Simulation summary

Formula, Symmetry, Method, Electronic DOS in a window of about ±0.4 eV centered on the Fermi energy [states/eV per atom], Degree of spin polarisation around E_F [%], Largest on-site spin moment [μ_B]
NbMnC, Pnc2, DFT (PBEsol), 0.706, 17.59, 1.460